First-principles data

crystal  space group  theory  remark  density of states within about 0.2 eV of the Fermi level [states/eV per atom]
hexagonal AuNi3In2  P-6m2  RPBE  doubtful  0.571